{"formula": "FrK2F3", "sg": "P-3m1", "case": "-1.2% uniaxial strain along [0001]", "xc": "PBEsol+SOC", "calculated direct gap Eg,dir [eV]": 5.099}
{"formula": "Pb3ZnSn2Te6", "sg": "Amm2", "xc": "DFT (PBEsol)", "enthalpy of formation [eV/atom]": -0.27}
{"formula": "ScTaTi2P2", "sg": "I4mm", "xc": "DFT (PBEsol)", "average volume per atom [Å³ per atom]": 15.1}
{"formula": "RuCuIn", "sg": "P4/nmm", "xc": "DFT (PBEsol)", "average DOS within approximately ±0.2 eV of the Fermi level [states/eV per atom]": 0.638, "Voigt–Reuss–Hill shear modulus [GPa]": 65.20, "Young's modulus (Voigt–Reuss–Hill average) [GPa]": 172.4, "elastic stiffness c11 [GPa]": 251.9, "elastic stiffness c12 [GPa]": 116.4, "elastic stiffness c13 [GPa]": 134.6}
{"formula": "15R-SiC", "sg": "R3m", "experiment": "highest zone-centre phonon = 965 cm⁻¹ (15R, Raman)", "xc": "Tersoff (force field)", "remark": "without LO-TO splitting", "ω_max(Γ) [cm-1]": 990}
{"formula": "CdSiF6", "sg": "R-3", "case": "on the lattice of HgSiF6", "xc": "DFT (PBEsol)", "minimum optical phonon frequency ω_min at the Γ point (imaginary modes negative) [cm-1]": 104.2, "mean electronic dielectric constant ε∞": 2.197, "static refractive index n(0) averaged over directions": 1.482, "Δn (ne − no)": 0.013}
{"formula": "Ge8S3Se4Te", "sg": "R3m", "xc": "DFT-LDA", "remark": "doubtful: it includes the strain energy of another functional's geometry", "enthalpy of formation [eV/atom]": -0.20}
{"formula": "NbRhNi4", "sg": "F-43m", "xc": "DFT-LDA", "enthalpy of formation [eV/atom]": -0.30}